DFT results

Within HSE06@PBE, Li2TaNbO6 [R-3, #148] (at a pressure of 2 GPa) is found to have a calculated minimum direct band gap of 4.961 eV.

Within TPSS, palladium (Pd) [Fm-3m, #225] is found to have a second-order elastic constant C44 of 77.51 GPa, a VRH Poisson's ratio of 0.378, a longitudinal sound speed in the polycrystalline material of 4.680 km s⁻¹, a vt (polycrystal) of 2.075 km s⁻¹ and a Debye temperature from elastic constants of 283.3 K. In the lab, it shows a C44 of 71.7 GPa (single crystal, 300 K, adiabatic), a Poisson's ratio of 0.385 (fcc), a longitudinal speed of sound of 4540 m/s (fcc, 293 K), a transverse speed of sound of 2.005 km/s (cubic, 0 K) and a Debye temperature of 270 K (resistivity, Bloch-Grüneisen fit, high-temperature value (theta/3 to theta)).

A sheet of GaSe was studied in DFT-PBE, where its average in-plane Young's modulus of the sheet equals 65.93 N/m.

WTi3N4 [P-3m1] was studied in DFT (LDA), where its formation energy from the elements equals -1.6 eV atom⁻¹.

TiWAl2 [Pmmm, #47] was studied in DFT-PBE, where its DOS near EF (about ±0.2 eV) equals 0.522 states/eV per atom and its mean Fermi speed equals 4.182 10⁵ m/s.

TlGaTi2S6 [Pmm2] (-0.5% uniaxial strain along [100]) was studied in RPBE, where its calculated Eg equals 0.2 eV.

Within revPBE, BiSc6AlN8 [Pmm2] is found to have a DOS near EF (about ±0.4 eV) of 0.073 states/eV per atom.

Fe3CoPt3Ni5 [Pmm2, #25] (-2.25% biaxial strain parallel to (001)) was studied in DFT-PBE, where its magnetic moment equals 1.2 μB/atom.

Within DFT-PBE, CdGeAs4P2 [P-6m2, #187] (remark: doubtful: it includes the strain energy of another functional's geometry) is found to have a formation energy from the elements of 0.2 eV atom⁻¹.

galena (lead sulfide) was studied in DFT-PBEsol, where its cell length a equals 5.901 Å, its calculated density equals 7.736 g/cm³ and its mean NN distance equals 2.950 Å. In the lab, it shows a = 5.94 Å (cubic) and a density of 7.58 g/cm³ (galena).

HfZr2TiO8 [I-4, #82] (+1% axial strain in the [110] direction) was studied in DFT-PBEsol, where its calculated minimum direct band gap equals 3.484 eV.

Within SevenNet-0 (machine-learned potential), CaZnO2 [P-4m2, #115] is found to have an average volume per atom of 14 A^3/atom.

Within DFT (LDA), AlMoGeN [P-6m2, #187] (at a pressure of 1.5 GPa) is found to have a DOS near EF (about ±0.2 eV) of 0.476 states/eV per atom.

Within optB88-vdW, LiAuO [Fddd, #70] (remark: doubtful: it relaxed to a cell whose proportions differ from the given one's by over 8%) is found to have a formation energy from the elements of -1.1 eV atom⁻¹.

Pb3S2Se [Immm] (-0.75% uniaxial strain along [100]) was studied in DFT-PBEsol (remark: without LO-TO splitting), where its top zone-centre optical mode equals 205 1/cm.

Within DFT-PBEsol, CoTiF6 [Fm-3m, #225] (remark: not the ground state; doubtful: the run may have ended in a false, metastable or unconverged electronic or spin state) is found to have a calculated Eg of 0.0 eV.